Calculated properties

According to r2SCAN, the Te<sub>Se</sub> defect (site 1 of 3) in Sc<sub>6</sub>SbSe<sub>5</sub> (space group C2/m, no. 12) (1 in 20) has a density of states within about 0.4 eV of the Fermi level of 0.585 states/eV per atom.
According to HSE12s, the neutral N<sub>i</sub> defect in TiNbCo<sub>4</sub> (space group C2/m, no. 12) (36-atom cell) has a density of states within about 0.4 eV of the Fermi level of 0.638 states/eV per atom.